We ran PBEsol on r2SCAN+rVV10 geometries on a T-phase (P42/nmc) Hf₀.₅Zr₀.₅O₂ (101) film with 6 layers of metal ions and vacuum on both sides (indexed on a 3.6 × 3.6 × 5.2 Å cell, Hf and Zr in alternate planes, bare, doped with 2 Gd for Hf and 1 O vacancy per 45 Å² cell, dopants in the outermost cation layer) (remark: not checked against measurements; the doped film is only metastable) and found that its ΔE_sol (host + bixbyite Gd₂O₃ → doped host + monoclinic HfO₂) is -0.889 eV per Gd and its ΔE_vac(doped) − ΔE_vac(undoped) with ΔE_vac taken as dopant-side face minus far face is -0.17 eV.